According to PET-OMat-S (machine-learned potential), Ni₆PdCo (space group #187) has a V/N of 11 Å³ per atom.
At the r2SCAN level, ordered Mg₀.₆Hg₀.₄Te (space group #119) shows a CBM effective mass of 0.13 m0.
At the PBEsol level, Ti₂HfS₄Se₂ (space group #164) shows a calculated bandgap of 0.0 eV.
At the LDA level, Ga2Al4Sb5As (space group Cm) shows a hole effective mass mh* harmonically averaged over directions of 0.120 m0.